DFT results

[DFT (r2SCAN)] La3BiO3 (C2/m), neutral La vacancy, site 4i at 0.13 0 0.9, La-rich: E_f (unrelaxed) = 6.21 eV